DFT results

α-cristobalite SiO2 (101) with silanol number αOH = 4.9 nm⁻² (single silanols), C atom (in C6H6N; bonded to N and 2 C) of the adsorbed product of the step OH* + aniline → NHPh* + H2O, at a coverage of 0.61/nm²; HSE06 ΔSCF on r2SCAN+rVV10 geometries (remark: its lab check passed, but had no case like this; the product may have lower forms); core-level C 1s binding energy (from the vacuum level of the adsorbate-free surface, calibrated to one measured line) 291.52 eV
uncovered (0001) face of ruthenium, C atom (in C2H5; bonded to 3 H and C) of the adsorbed product of the step ZnEt2 → ZnEt* + Et*, at a coverage of 0.99/nm²; PBEsol ΔSCF on r2SCAN+rVV10 geometries (remark: its lab check passed, but had no case like this; the product may have lower forms); core-level C 1s binding energy (from the Fermi level, calibrated to one measured line) 284.41 eV
hydroxylated monoclinic HfO2(-111), with 2.3 terminal OH, 2.3 bridging OH and 2.3 H2O per nm², C atom (in C2H3O2; bonded to 2 O and C) of reacted acetic acid (split into C2H3O2 (on Hf) and H (on O)), coverage 0.76 per nm²; PBEsol ΔSCF on r2SCAN+rVV10 geometries (remark: its lab check passed, but had no case like this; other products may be lower; less sure, as electrons probably drifted into a level that the hole pulls down); core-level C 1s binding energy (from the vacuum level of the adsorbate-free surface, calibrated to one measured line) 293.41 eV
hydroxylated (0001) surface of α-Al2O3 with a bridging OH density of 15.3 nm⁻², C atom (in C4H12NSi; bonded to 3 H and N; one of 2 alike) of the adsorbed product of the step O-H* + SiMe2(NMe2)2 → O-SiMe2(NMe2)* + HNMe2, at a coverage of 0.73/nm²; PBEsol ΔSCF on r2SCAN+rVV10 geometries (remark: its lab check passed, but had no case like this; the product may have lower forms); core-level C 1s binding energy (from the vacuum level of the adsorbate-free surface, calibrated to one measured line) 290.11 eV
Mo(110), with half a layer of O in threefold hollows (2×1), C atom (in CH3O; bonded to 3 H and O) of reacted SiMe3(OMe) (split into C3H9Si (on O) and CH3O (on Mo)), coverage 0.89 per nm²; PBEsol ΔSCF on r2SCAN+rVV10 geometries (remark: its lab check passed, but had no case like this; other products may be lower); core-level C 1s binding energy (from the Fermi level, calibrated to one measured line) 286.10 eV